Formula; Symmetry; System; Functional; Remark; Result; expt.
Rb2MgFeH6; P-3m1; (11-20) surface, 6.0 Å film; DFT-r2SCAN; -; surface energy σ 0.33 J/m^2; -
wurtzite InAs; -; tantalum at the indium position (Ta_In), 6.25% Ta; DFT-r2SCAN; -; "lattice constant a 4.305 Å; c lattice constant 7.079 Å; ⟨dNN⟩ (dopant site, 4-fold coordination) 2.543 Å; ΔV_atom/V_atom -0.299 %"; -
AgHgF6; No. 2; neutral vacant fluorine site (Va_F) (site 3 of 3), 32-atom cell, from the pure elements; DFT-PBEsol; -; defect formation enthalpy ΔHf 0.80 eV; -
Ti8Ir2AgAu; No. 139; -; DFT-PBEsol; -; formation energy from the elements -0.47 eV atom⁻¹; -
Pt4CuAl3; No. 12; -; DFT-PBEsol; -; density of states within about 0.4 eV of the Fermi energy 0.230 states/eV per atom; -
CaHgO2(11-20) surface; No. 166; 7.1 Å film; DFT-HSE06; -; electron affinity (EA) 1.92 eV; -
BaY2O4; No. 227; -; DFT-r2SCAN; -; "Hill-averaged Poisson ratio 0.363; polycrystalline P-wave velocity 5.548 km s⁻¹; shear sound speed (polycrystalline) 2.576 km s⁻¹; θD from elastic constants 331.9 K"; -
Au5Ag7; No. 25; neutral vacant silver site (Va_Ag) (site 2 of 5), 36-atom cell, Ag-rich; r2SCAN+SOC; doubtful: it includes the strain energy of another functional's geometry; defect formation enthalpy ΔHf 0.97 eV; -
Rb2PtTe2(100) surface; No. 71; 10.0 Å film; DFT-HSE06; -; computed band gap 0.00 eV; -
Ga6Al2NP7; No. 8; neutral vacant aluminum site (Va_Al) (site 2 of 2), 48-atom cell, from the pure elements; DFT-PBEsol; doubtful; defect formation enthalpy ΔHf 4.53 eV; -
BaAgBiS3; P21/m; (010) surface, 8.2 Å film; DFT-PBEsol; -; surface energy σ 0.51 J/m^2; -
Si2GeSn; P3m1; Bi substituting for Sn (next to 3 Ge and 1 Si), 1 in 12; WC; doubtful: it includes the strain energy of another functional's geometry; substitution energy 0.82 eV; -
Ta5Mo4; No. 139; -; r2SCAN+SOC; doubtful: it includes the strain energy of another functional's geometry; formation energy from the elements -0.17 eV atom⁻¹; -
BeMg2ZnS4; No. 5; -; MACE-MPA-0 (machine-learned potential); -; volume 19.9 Å³/atom; -
NiS2; -; film, in (100) orientation,, about 9 Å thick, with Te for the outermost S; BLYP; -; work function φ 4.10 eV; -
SrReO3(100) surface; No. 12; 12.3 Å film; HSEsol+SOC; doubtful: it includes the strain energy of another functional's geometry; surface energy σ 0.50 J/m^2; -
Be2HgZn3S6; C2; (100) surface, 16.7 Å film; DFT-r2SCAN; -; E_vac − E_VBM 6.20 eV; -
La2PbI2; No. 164; 2D sheet, 1 layer; r2SCAN+rVV10; -; E_vac − E_VBM 4.54 eV; -
Ti2PS2; No. 166; 2D sheet, 3 layers; HISS; -; computed band gap 0.00 eV; -
Y4AlCl5; No. 12; -; DFT-r2SCAN; -; density of states within about 0.2 eV of the Fermi energy 0.325 states/eV per atom; -
Hf3Cu4Si2; No. 189; -; HISS; -; density of states within about 0.4 eV of the Fermi energy 0.242 states/eV per atom; -
W2MoN3; No. 187; neutral tungsten on the molybdenum site (W_Mo), 24-atom cell; DFT-PBEsol; -; "average nearest-neighbor outward relaxation at the defect site -0.016 Å; largest displacement of a host atom 0.098 Å"; -
Mg3Y3Au2Cu(10-10) surface; No. 189; 19.6 Å film; r2SCAN+SOC; -; work function φ 3.22 eV; -
BeBr2; Ibam; Se substituting for Br, 25% Se; r2SCAN+D3(BJ); -; "computed largest Eg near the Fermi energy 3.728 eV; computed occupied-unoccupied gap 1.058 eV"; -
Cd2HgS2Se; Imm2; (010) surface, 8.4 Å film; HSEsol; -; computed lowest direct bandgap 1.822 eV; -
Heusler Rh2CuSn; Fm-3m; Ru substituting for Rh, 1 in 16; DFT-HSE06; -; substitution energy 1.25 eV; -
NbCuAl2; No. 123; neutral vacant copper site (Va_Cu), 32-atom cell; DFT-r2SCAN; -; "average nearest-neighbor outward relaxation at the defect site 0.001 Å; largest displacement of a host atom 0.012 Å"; -
Mg2TaN3; No. 15; phosphorus at the nitrogen position (P_N) (next to 3 Mg and 2 Ta), 1 in 24; DFT-r2SCAN; -; "lattice constant a 9.593 Å; unit cell dimension b 6.205 Å; c lattice constant 5.740 Å; ⟨dNN⟩ (dopant site, 5-fold coordination) 2.367 Å; ΔV_atom/V_atom 2.880 %"; -
CaMg2MnSe4; No. 69; arsenic at the selenium position (As_Se) (next to 1 Ca, 4 Mg and 1 Mn), 1 in 16; DFT-r2SCAN; -; "lattice constant a 7.968 Å; unit cell dimension b 7.973 Å; c lattice constant 11.00 Å; ⟨dNN⟩ (dopant site, 6-fold coordination) 2.745 Å; ΔV_atom/V_atom -0.228 %"; -
Ta3ReSe8; No. 44; -; DFT (LDA); -; density of states within about 0.4 eV of the Fermi energy 0.394 states/eV per atom; -
Ga2Al4N5P; P3m1; neutral P-on-Al antisite (site 4 of 4), 36-atom cell, from the pure elements; DFT-PBEsol; -; defect formation enthalpy ΔHf 5.23 eV; -
GeS2(010) surface; No. 43; 20.7 Å film; optPBE-vdW; -; computed band gap 1.66 eV; bulk GeS2 (phase not stated): band gap = 3.4 eV